Computed values

crystal; symmetry; method; result
RbTlSe₂H₂; I4/m, No. 87; r2SCAN+rVV10; "dNN(H–Se) 1.49 Å; dNN(Tl–Se) 3.29 Å; dNN(Rb–Se) 3.49 Å"
Zn₂Pt₃Nb; P4/mmm, No. 123; r2SCAN; "dNN(Pt–Zn) 2.65 Å; dNN(Nb–Pt) 2.82 Å"
Fe2Ge3; Pcca; r2SCAN; dNN(Fe–Ge) 2.33 Å
WCuSr₂O₆; I4/mmm, No. 139; r2SCAN; "dNN(Cu–O) 1.91 Å; dNN(W–O) 1.91 Å; dNN(Sr–O) 2.78 Å"
AuPtPdNi; P4mm, No. 99; r2SCAN; "dNN(Ni–Pt) 2.56 Å; dNN(Ni–Pd) 2.58 Å; closest Au–Au contact distance 2.80 Å"
NdK₂P₅O₁₅; Cc, No. 9; r2SCAN; "dNN(P–O) 1.47 Å; dNN(Nd–O) 2.35 Å; dNN(K–O) 2.63 Å"
C12H14MoO3Si; P-1; r2SCAN+rVV10; "dNN(H–C) 1.08 Å; dNN(C–O) 1.16 Å; closest C–C contact distance 1.40 Å; dNN(Si–C) 1.86 Å; dNN(Mo–C) 1.95 Å"
AgCu₄Pd; Cmmm, No. 65; r2SCAN; "closest Cu–Cu contact distance 2.47 Å; dNN(Cu–Ag) 2.66 Å; dNN(Pd–Cu) 2.66 Å"
Y6CS2; C2/m; r2SCAN+rVV10; "dNN(Y–C) 2.47 Å; dNN(Y–S) 2.70 Å"
H₃O₄SF; Pnma, No. 62; r2SCAN+rVV10; "dNN(H–O) 0.99 Å; dNN(S–O) 1.44 Å; dNN(S–F) 1.58 Å"
SnRu₄Nb₃; Pmma, No. 51; r2SCAN; "dNN(Nb–Ru) 2.69 Å; dNN(Ru–Sn) 2.75 Å"
AcOHS; P3m1, No. 156; r2SCAN; "dNN(O–H) 0.97 Å; dNN(Ac–O) 2.52 Å; dNN(H–S) 2.71 Å"